Calculated properties

Formula & Symmetry & System & Theory & Result \\
\hline
GaInO6Y2 & P-6m2, hexagonal & (10-10) plane strained biaxially by -1% & SevenNet-0 (machine-learned potential) & energy relative to the unstrained cell 1.711 meV/atom; mean in-plane stress, positive in tension -2.005 GPa \\
BrI7Pb2Sn2 & - & atomically thin sheet, isotropic in-plane strain of +2% & PET-OMat-S (machine-learned potential) & energy relative to the unstrained cell 2.760 meV/atom; mean in-plane stress, positive in tension 0.348 N/m \\
C2NbTa & P-6m2, hexagonal & (0001) plane strained biaxially by +1.5% & PET-MAD-S 1.6 (machine-learned potential) & energy relative to the unstrained cell 7.865 meV/atom; mean in-plane stress, positive in tension 7.149 GPa \\
W3Mo4 & Fmmm & -0.8% biaxial strain in the (001) plane & CHGNet 0.3.0 (machine-learned potential) & energy relative to the unstrained cell 1.717 meV/atom; mean in-plane stress, positive in tension -2.129 GPa \\
cubic LaAlO3 & Pm-3m & +0.5% biaxial strain in the (001) plane & LAK & energy relative to the unstrained cell 0.436 meV/atom; mean in-plane stress, positive in tension 1.875 GPa \\
HfGeO4 & Pmn21 & +0.8% biaxial strain in the (001) plane & PET-MAD-S 1.6 (machine-learned potential) & energy relative to the unstrained cell 0.624 meV/atom; mean in-plane stress, positive in tension 0.707 GPa \\
Mo2S3Te & - & atomically thin sheet, isotropic in-plane strain of +3% & Stillinger-Weber (force field) & energy relative to the unstrained cell 17.93 meV/atom; mean in-plane stress, positive in tension 2.935 N/m \\
AlBNP & P-6m2, hexagonal & (0001) plane strained biaxially by +0.75% & PET-OMat-S+D3(BJ) (machine-learned potential) & energy relative to the unstrained cell 2.840 meV/atom; mean in-plane stress, positive in tension 4.241 GPa \\
Co5Fe6Ni & Pmmm, orthorhombic & -1.6% uniaxial deformation along [010] & MACE-MPA-0 (machine-learned potential) & energy relative to the unstrained cell 1.460 meV/atom; uniaxial stress, positive in tension -2.538 GPa \\
CdSnO3 & R32 & +1% biaxial strain in the (11-20) plane & PBE & energy relative to the unstrained cell 1.343 meV/atom; mean in-plane stress, positive in tension 1.754 GPa \\
AlN3Sc2 & P-3m1, trigonal & -1.6% uniaxial deformation along [0001] & r2SCAN & energy relative to the unstrained cell 4.112 meV/atom; uniaxial stress, positive in tension -7.601 GPa \\
SiTa2 & I4/mcm, tetragonal & (100) plane strained biaxially by +2% & MACE-MPA-0 (machine-learned potential) & energy relative to the unstrained cell 13.76 meV/atom; mean in-plane stress, positive in tension 6.727 GPa \\
AlInP2 & P-4m2, tetragonal & -1% uniaxial deformation along [001] & PBEsol & energy relative to the unstrained cell 0.466 meV/atom; uniaxial stress, positive in tension -0.645 GPa \\
Li2O2Pd & Immm, orthorhombic & ε_biax = +3% in the (100) plane, all other strains zero & PET-OMat-S (machine-learned potential) & energy relative to the unstrained cell 10.61 meV/atom; mean in-plane stress, positive in tension 4.968 GPa \\
Hf3N5TiV & Imm2, orthorhombic & uniaxially strained by +2% along [010], zero transverse strain & PET-MAD-S 1.6 (machine-learned potential) & energy relative to the unstrained cell 6.670 meV/atom; uniaxial stress, positive in tension 9.739 GPa \\
BaBi4Mg4Sr & P-3m1, trigonal & uniaxially strained by +2.4% along [1-100], zero transverse strain & PBE & energy relative to the unstrained cell 3.593 meV/atom; uniaxial stress, positive in tension 1.408 GPa \\